When NbRh2Cu3Al2 (P3m1) is calculated with TM (remark: doubtful: it includes the strain energy of another functional's geometry), the formation energy is -0.21 eV per atom.

When CuHg2AlTe4 (Pmn2_1) (-3% [100] uniaxial strain, lateral dimensions fixed) is calculated with r2SCAN meta-GGA, the avg. NN distance r_NN is 2.630 angstrom, the shortest Al–neighbor distance in the first coordination shell is 2.615 angstrom and the maximum distance from Al to its first-shell neighbors is 2.622 angstrom.